Benchmark for antiperovskite Fe3PdN

### Lattice constant a
| source | value | notes |
|---|---|---|
| DFT (PBEsol) | 3.799 Å | calculated |
| r2SCAN meta-GGA | 3.848 Å | calculated |
| DFT (PBE) | 3.858 Å | calculated |
| expt. | 3.866 Å | perovskite-like, M on 1a corner site |